Calculated properties

hydroxylated α-cristobalite SiO2(101) (single silanols, 4.9 OH/nm²), reaction O-AlEt2* + H2O2 → O-AlEt(OOH)* + C2H6 (co-reactant's ligand exchange; following O-H* + AlEt3 → O-AlEt2* + C2H6; the grafted Al is bonded to one O and one OH of the surface), simulation cell of area 1.63 nm² by HSE06-D3(BJ)//r2SCAN+rVV10 → computed energy gap of the unreacted thin slab including surface states 5.11 eV, top of the slab's occupied states referenced to vacuum before the step -6.53 eV, slab ε_LUMO referenced to the vacuum level (before reaction) -1.42 eV, computed band gap of the thin slab at the transition state (surface states included) 5.97 eV, computed energy gap of the reacted thin slab including surface states once any gaseous product has left 5.74 eV, vacuum-aligned highest occupied eigenvalue of the slab in the final state without any gas-phase product -7.69 eV